DFT results

A C atom (in C12H34N4Zr; bonded to 3 H and N; C-N 1.46 Å; one of 3 alike) of reacted Zr(NEtMe)4 (turned into C12H34N4Zr (with H2 from the slab, on O)) on SiO2(101) (α-cristobalite, single SiOH: 4.9 nm⁻²) (coverage 0.61 per nm²) was studied in PBEsol ΔSCF on r2SCAN+rVV10 geometries (remark: not checked against measurements; other products may be lower), where its ΔBE(C 1s) vs. C bonded to 3 H and N in Zr(NEtMe)4(g) equals 0.32 eV.